| crystal | symmetry | system | theory | result |
|---|---|---|---|---|
| GeSi11 | C2 | - | DFT (PBE) | lattice parameter a 12.29 Å; b 5.492 Å; c 7.782 Å |
| bct indium | - | substitutional Ge impurity (Ge(In)), site fraction 1/27 | DFT-LDA | lattice parameter a 3.273 Å; c 4.531 Å; average distance from the dopant site to its 12 nearest neighbors 3.204 Å; volumetric strain based on volume per atom -1.234 % |